Simulation summary

Ra$_2$Pd$_2$Ag (Immm) was studied in r²SCAN, where its crystal density equals 9.00 g/cm^3, its cohesive energy E$_c$ equals 3.20 eV atom⁻¹ and its DOS at E$_F$ equals 0.357 per eV per atom. BaBC$_7$ (P$\bar{6}$m2) was studied in r²SCAN, where its net spin moment equals 0.00 μ_B/atom.